Simulation summary

Formula & Symmetry & Case & Functional & Result \\
\hline
Y$_{4}$RuSe$_{3}$ & Cmmm & - & OFR2 & density of states within about 0.4 eV of the Fermi energy 0.535 states/eV per atom \\
TiMo3S7Se & Pm & Te substituting for S (site 6 of 7), 1 in 28 & DFT-LDA & density of states within about 0.4 eV of the Fermi energy 0.336 states/eV per atom \\
MnRh$_{2}$In & P4/mmm & cadmium-for-indium substitution (Cd$_{\mathrm{In}}$), under -1% of biaxial strain in the (001) plane, 1 in 8 & GGA-PBEsol & density of states within about 0.4 eV of the Fermi energy 0.658 states/eV per atom; spin polarization near the Fermi level 64.48 %; cell spin magnetic moment 33.09 μB; largest atomic spin magnetic moment 3.502 μB \\
Ge3C2 & I-4m2 & In substituting for Ge (site 1 of 4), 8.33% In & HSE & density of states within about 0.4 eV of the Fermi energy 0.070 states/eV per atom \\
YGa6 & P4/nbm & - & vdW-DF3-opt1 & density of states within about 0.4 eV of the Fermi energy 0.209 states/eV per atom \\
NiAlSn & F-43m & neutral tin-on-nickel antisite defect (Sn$_{\mathrm{Ni}}$), 24-atom cell & SCAN+rVV10 & density of states within about 0.4 eV of the Fermi energy 0.261 states/eV per atom \\
TaMo$_{3}$S$_{4}$Se$_{4}$ & P1 & - & GFN1-xTB (tight binding) & density of states within about 0.4 eV of the Fermi energy 0.386 states/eV per atom \\
Ga$_{3}$AlN$_{3}$As & Cm & - & HSE & density of states within about 0.4 eV of the Fermi energy 0.039 states/eV per atom \\
Pd$_{2}$ZnIn & P4/mmm & neutral vacant indium site (Va$_{\mathrm{In}}$), 32-atom cell & DFT-LDA & density of states within about 0.4 eV of the Fermi energy 0.397 states/eV per atom \\
Al (aluminum) & I4/mmm & substitutional Bi dopant, 1 out of 36 & HISS & density of states within about 0.4 eV of the Fermi energy 0.333 states/eV per atom \\
Ir$_{3}$PtAl$_{4}$ & P4/mmm & neutral hydrogen interstitial defect (H$_{\mathrm{i}}$), 32-atom cell & HSE & density of states within about 0.4 eV of the Fermi energy 0.135 states/eV per atom \\
Ti5Ru4Pd & P4/mmm & neutral Ti vacancy (site 2 of 3), 40-atom cell & GGA-PBEsol & density of states within about 0.4 eV of the Fermi energy 0.622 states/eV per atom \\